DFT results

Cs2Ir5O10 (space group P2_1/m) | r²SCAN | ρ 7.89 g/cm^3 | energy above the lowest-energy combination of other phases 55 meV per atom | cohesive energy Ec 4.83 eV atom⁻¹ | density of states at the Fermi energy 0.66 per eV per atom